formula, space group, case, theory, result
RbTlFeCrVO5(PO4), C2/m, -, r2SCAN+U, largest site-resolved magnetic moment 3.96 μB; magnetisation μ_0M 0.00 T; energy gain of the FM state over the most stable alternative spin configuration -29.8 meV per magnetic atom
MoCrB4, R-3m, -, DFT (r2SCAN), total magnetic moment per atom 0.00 Bohr magnetons per atom
Cs3CI2, R-3c, -, hybrid DFT (HSE06), computed min. direct gap 3.23 eV
Ta2VBi, Pm, -, r2SCAN+rVV10, cell volume per atom 21.4 Å3/atom
MnIr2O5, P63/mmc, -, r2SCAN+U, total magnetic moment per atom 0.00 Bohr magnetons per atom
Sc7Zr2S11, C2/m, -, r2SCAN+rVV10, E_form -2.14 eV/atom
(210)-oriented VMo surface, Pm-3m, -, DFT (r2SCAN), E_surf 3.17 J/m^2
YZn2MoO6, Pca21, -, DFT (r2SCAN), total DOS at the Fermi energy 0.11 per eV per atom
CrWO4, I41md, -, r2SCAN+U, noncollinear (NCL) energy gain ΔE vs. the lowest collinear (CL) state 0.0 meV per magnetic atom; non-collinear energy gain ΔE at fixed cell and atomic positions 0.0 meV per magnetic atom; noncoplanar stabilization energy relative to the most stable coplanar or collinear spin configuration 0.0 meV per magnetic atom; energy gain of the lowest magnetic state found (collinear or noncollinear) over the trial's own order 0.0 meV per magnetic atom; net moment per magnetic atom from an unconstrained noncollinear calculation 2.00 μB; net magnetization μ₀M with unconstrained spin directions 0.73 T
Mn4NiIrAs, P4/mmm, -, DFT (r2SCAN), modulus of rigidity 57 GPa; Young's modulus E 144 GPa
(010)-oriented nitrogen dioxide surface, P-1, -, r2SCAN+rVV10, E_surf 0.18 J/m^2
Pt2IrO6, Pbcn, -, DFT (r2SCAN), crystallographic density D_x 11.71 g/cc; ΔE vs. competing phases 51 meV per atom; cohesive energy (E_coh) 4.63 eV/atom
Ni2InSb3, P2, -, r2SCAN+rVV10, cell volume per atom 22.7 Å3/atom
Ni2Fe2O3(SeO3)2, P321, -, r2SCAN+U+rVV10, compression modulus 62 GPa
Li2NiN, P-3m1, "double counting: fixed, bands: r2scan, kelvin: 600", r2SCAN+DMFT at 600 K with a fixed double counting, relative DMFT spectral weight of the magnetic ions at the poorer gap edge (taken as 0 for no gap or a gap set by a wide band) 0.00 %
(100)-oriented LaAlTcO5 surface, C2/c, -, DFT (r2SCAN), ionization potential (IP) 4.76 eV
WFe3C, P4/mmm, -, DFT (r2SCAN), E_form 0.11 eV/atom
AgRuTaO5, Pbam, -, DFT (r2SCAN), largest site-resolved magnetic moment 1.04 μB; magnetisation μ_0M 0.00 T; energy gain of the FM state over the most stable alternative spin configuration -76 meV per magnetic atom
Al5BiP4, Cmc21, -, r2SCAN+rVV10, cell volume per atom 22.2 Å3/atom
CrVF7, P-1, -, r2SCAN+U+rVV10, largest site-resolved magnetic moment 2.41 μB; magnetisation μ_0M 0.00 T; energy gain of the FM state over the most stable alternative spin configuration -1 meV per magnetic atom
V2MoO8, P-1, -, r2SCAN+rVV10, modulus of rigidity 32 GPa; Young's modulus E 77 GPa
Mn2Ni3Ga, P63/mmc, -, DFT (r2SCAN), E_form -0.29 eV/atom
BaFeTe3, P21/c, -, DFT (r2SCAN), cell volume per atom 33.0 Å3/atom
Pd2MnIn, Fm-3m, -, DFT (r2SCAN), E_form -0.56 eV/atom